At the DFT (PBEsol) level, sodium cadmium tin sulfide (Na2CdSnS4) (#82) shows a direction-averaged optical dielectric constant of 4.628, a directionally averaged long-wavelength refractive index of 2.151 and a Δn (ne − no) of 0.042.
According to r2SCAN+D4, Rb3LuBr4Cl2 (#2) has a direction-averaged optical dielectric constant of 2.564 and a directionally averaged long-wavelength refractive index of 1.601.
According to DFT (PBEsol), Ca2AuN (R-3m) (remark: doubtful) has a direction-averaged optical dielectric constant of 13.65 and a directionally averaged long-wavelength refractive index of 3.694.
According to r2SCAN meta-GGA, CsRbAuCl (R3m) has a direction-averaged optical dielectric constant of 2.942, a directionally averaged long-wavelength refractive index of 1.715 and a Δn (ne − no) of -0.046.
According to N12, MgTlBiCl6 (P312) (+1.2% biaxial strain in the (11-20) plane) has a direction-averaged optical dielectric constant of 3.244 and a directionally averaged long-wavelength refractive index of 1.801.
According to r2SCAN+D3(BJ), BaBiBS4 (C2/m) has a direction-averaged optical dielectric constant of 5.805 and a directionally averaged long-wavelength refractive index of 2.409.
At the DFT (PBEsol) level, VRhGe (F-43m) (remark: doubtful) shows a direction-averaged optical dielectric constant of 32.07, an average lattice thermal conductivity at room temperature of 27.55 W m-1 K-1, a κl,avg (300 K, no isotope scattering) of 28.52 W m-1 K-1 and a directionally averaged long-wavelength refractive index of 5.663.
According to DFT (PBEsol), BeInAlSe3S (#1) has a direction-averaged optical dielectric constant of 6.777 and a directionally averaged long-wavelength refractive index of 2.603.
According to r2SCAN meta-GGA, lanthanum gold oxide (LaAuO3) (#40) has a direction-averaged optical dielectric constant of 5.257 and a directionally averaged long-wavelength refractive index of 2.293.
According to r2SCAN meta-GGA, GaAl3BP5 (#160) ((0001) biaxial strain, ε = -1%) (remark: doubtful) has a direction-averaged optical dielectric constant of 8.359 and a directionally averaged long-wavelength refractive index of 2.891.
At the AM05 level, CaBi2SnO6 (R3) shows a direction-averaged optical dielectric constant of 5.376, a directionally averaged long-wavelength refractive index of 2.319 and a Δn (ne − no) of -0.077.
At the r2SCAN meta-GGA level, ordered Cs0.5K0.5CdCl2Br (#139) shows a direction-averaged optical dielectric constant of 3.241, a directionally averaged long-wavelength refractive index of 1.800 and a Δn (ne − no) of 0.051.
According to EV93, Ba4SbBr5 (#71) has a direction-averaged optical dielectric constant of 3.926 and a directionally averaged long-wavelength refractive index of 1.981.
According to DFT (PBEsol), K2AsBr5 (C2) has a direction-averaged optical dielectric constant of 3.124 and a directionally averaged long-wavelength refractive index of 1.767.
According to DFT (PBEsol), ZrTaO4F (#17) has a direction-averaged optical dielectric constant of 4.499 and a directionally averaged long-wavelength refractive index of 2.121.
At the DFT (PBEsol) level, Sc2CuAgSn2S6 (#8) (ε = +2% along [100], all other strain components zero) (remark: doubtful) shows a direction-averaged optical dielectric constant of 11.91 and a directionally averaged long-wavelength refractive index of 3.451.